amorphous In2O3, In atom (bonded to 6 O at 2.09 to 2.43 Å), defect-free, quenched sample 5 | LAK on r2SCAN geometries (remark: such values missed their lab check, which had only other elements; a learned potential made the glass) | QCC C_Q for In-115: -205 MHz
dissociation of adsorbed NH<sub>2</sub> into adsorbed NH and H on Ir(100) | harmonic transition-state theory on rev-vdW-DF2 (remark: this method missed its lab check on barriers) | log10 k<sub>f</sub>(200 °C) in s⁻¹: 2.4 | log10 k<sub>f</sub>(300 °C) in s⁻¹: 4.4 | log10 k<sub>f</sub>(400 °C) in s⁻¹: 5.7 | log10 of the reverse rate constant in s⁻¹ at 300 °C, per site at unit coverages: 4.1
amorphous multicomponent oxide with In, Ga and Zn cations in a mole ratio of 2:1:1, Ga atom (bonded to 4 O; 3.58 Å from the defect) at interstitial H (charge +1; as a hydroxyl; nearest metals Ga at 2.4 Å, Ga at 2.6 Å, Ga at 2.8 Å, In at 3.1 Å and Zn at 3.1 Å) | HSE06 on r2SCAN geometries (remark: such values missed their lab check; a learned potential made the glass; the sign means little, as η is near 1) | ⁷¹Ga quadrupole coupling constant (C_Q): -18.5 MHz
HCOOH* → CHOH* + O* step on the (0001) facet of Ru precovered with 1.3 hfac per nm², 1.59 nm² cell, hfac: hexafluoroacetylacetonate | optB88-vdW//rev-vdW-DF2 (remark: the same calculation in rev-vdW-DF2 missed its lab check on clean surfaces' barriers; an adsorbed state may be short-lived) | activation barrier relative to the adsorbed reactant: 0.96 eV
hafnium zirconate (Pc), F–W defect pair (F<sub>O</sub>–W<sub>Hf</sub>), polar orthorhombic phase, Hf and Zr in alternate (001) planes, charge 0, spin 3/2, on the O site with 2 Hf and 1 Zr at a mean 2.11 Å, about C1 symmetry, nucleus: Hf with 7 O at 2.04 to 2.23 Å, 3.33 Å from the atom with the most spin | PBEsol on HSE06 geometries (remark: hardly checked against measurements for such a metal; the isotropic part lacks core polarization) | isotropic hyperfine coupling constant of ¹⁷⁷Hf: 6.84 MHz | ¹⁷⁷Hf dipolar HFC A<sub>dip</sub> (A∥ = A<sub>iso</sub> + 2A_dip): 0.23 MHz
pristine (111) facet of Ni, ordered monolayer of the amine C18H39N (R-NH2 → RNH2*, R = octadecyl), molecular coverage 5.5 nm⁻², 2 per periodic cell | BEEF-vdW on rev-vdW-DF2 geometries (remark: not checked against measurements) | reaction energy per molecule relative to the uncoated surface and gas-phase molecules (negative = favorable): -1.42 eV | WF of the uncoated surface: 5.27 eV
pristine (-111) facet of m-HfO<sub>2</sub>, C atom (in C3H5O2; bonded to 3 H and C) of reacted EtCOOH (split into C3H5O2 (on Hf) and H (on O)), coverage 0.76 × 10¹⁴ cm⁻² | HSE06 ΔSCF on r2SCAN+rVV10 geometries (remark: not checked against measurements; other products may be lower) | C 1s CLS vs. C bonded to 3 H and C in gas-phase propionic acid: -0.75 eV
amorphous In-Ga-Zn oxide (In:Ga:Zn = 4:1:1), O atom (bonded to 3 In and 1 Ga; 2.73 Å from the defect) at an O vacancy holding one H (charge -1; as H on metal; the missing O was bonded to 2 In, 1 Ga and 1 Zn; nearest metals Zn at 2.0 Å, In at 2.2 Å, In at 2.3 Å, Ga at 2.5 Å and Ga at 3.3 Å) | DFT (r2SCAN) (remark: not checked against measurements; a learned potential made the glass; it may ionize in a larger cell; metals trap two of the electrons, and in HSE06 such forms are almost never as stable as charge +1; without the cell's charged background, about 0.2 eV higher per unit of positive charge; with the core hole its sign may differ) | O 1s binding energy shift in the initial-state approximation, relative to the O mean in the pristine film: -0.03 eV | ΔE<sub>B</sub>(O 1s, initial state) with respect to the same site in the defect-free cell: -0.30 eV
4H-SiC(11-20)/SiO<sub>2</sub> interface structure, C atom (bonded to 3 Si at 1.77 to 1.79 Å; 2.1 Å from the defect's centre; 2.0 Å into the 4H-SiC from the interface) at a Si vacancy (charge -2; spin moment 2 μB; 3.8 Å into the 4H-SiC from the interface) in a stack | r2SCAN ΔSCF on HSE06 geometries (remark: atoms' shifts narrowly missed their lab check; one small model of the interface; the mean of any spin-split line) | C 1s core-level shift (CLS) referenced to the average binding energy inside the 4H-SiC with the defect absent: -2.54 eV
single gas-phase pair of neutral Os and Ir atoms, pair energy minus the sum of the isolated-atom energies, lowest state found | scalar-relativistic LDA (remark: not checked against measurements) | energy relative to the separated atoms at R = 0.45 Å: 7664.1 eV | energy relative to the separated atoms at R = 0.5 Å: 5365.1 eV | energy relative to the separated atoms at R = 0.6 Å: 2719.0 eV | energy relative to the separated atoms at R = 0.7 Å: 1488.5 eV | energy relative to the separated atoms at R = 0.8 Å: 848.9 eV | energy relative to the separated atoms at R = 0.9 Å: 496.3 eV
quartz (silicon(IV) oxide) (P3<sub>2</sub>21), P–vacancy defect pair (P<sub>Si</sub>–V<sub>Si</sub>), net spin moment: 1 μB for charge -2, 0 μB for charge -3, metastable defect configuration for charge -3 | HISS (remark: one charge is never the lowest (negative U); an unsure charge correction; this method missed its lab check) | (2-/3-) triple acceptor level above the valence band: 5.99 eV | (2-/3-) triple acceptor level below the conduction band: 2.98 eV
gas-phase reaction Cu(nacnac)(CNMe) → Cu(nacnac) + CNMe, CNMe: methyl isocyanide, nacnac: N,N'-dimethyl-2,4-pentanediiminato | a collision-limit estimate on CCSD(T)//PBE0-D3(BJ) (remark: not checked against measurements) | upper bound on log10(k∞/s⁻¹) at 200 °C: 2.1
low-density amorphous InGaZnO<sub>4</sub> (5.53 g/cm³), O atom (neighbours Ga at 1.81 Å (which has 4 O), Zn at 1.93 Å (4 O), Zn at 1.93 Å (4 O)), defect-free, melt-quenched sample 8, broadened by 1 eV, energy scale aligned to the experimental peak of ZnO | LAK with a full core hole on r2SCAN geometries (remark: not checked against measurements; a learned potential made the glass) | O K-edge XAS peak cross-section (1st of 2 peaks): 0.95 Mb | cross section at the 2nd of 2 maxima in the O K-edge NEXAFS: 1.15 Mb
pristine rhodium (111) substrate, C atom (in C4CrO4; bonded to O and Cr, and to Rh of the surface; C-O 1.21 Å, C-Cr 1.90 Å, C-surface Rh 2.10 Å) of reacted Cr(CO)6 (split into C4CrO4 (on Rh) and 2 × CO (on Rh)), coverage 1.01 × 10¹⁴ cm⁻² | r2SCAN on r2SCAN+rVV10 geometries (remark: other products may be lower) | ground-state Bader charge of C: 0.61 e | Bader atomic charge q(C) in the core-hole final state, hole charge counted: -0.09 e | gain in QTAIM electron population of the adsorbate due to the core hole (exaggerates the charge transfer): 1.07
the reaction Al(CH3CH(CH2)CH3)2* + ZrI4* → Al(CH3CH(CH2)CH3)2I* + ZrI3* on Al-terminated D023-ZrAl3(110) | rev-vdW-DF2 (remark: close to its periodic image, so may depend on the cell's size) | Zr-I separation at the saddle point for the dissociating bond: 4.83 Å | Al-I bond length in the transition state (forming bond): 3.11 Å | imaginary frequency of the transition state (magnitude, rigid slab): 13 cm^-1 | total net Bader charge of the adsorbed species in the TS geometry: -1.23 e | zero-point energy contribution to the forward activation barrier: -0.03 eV
gaseous BMe2(Me-amd), name: (N,N'-dimethylacetamidinato)dimethylborane | ωB97M-V//ωB97X-D3(BJ) (remark: not checked against measurements) | VIE: 8.03 eV | IE_ad: 7.67 eV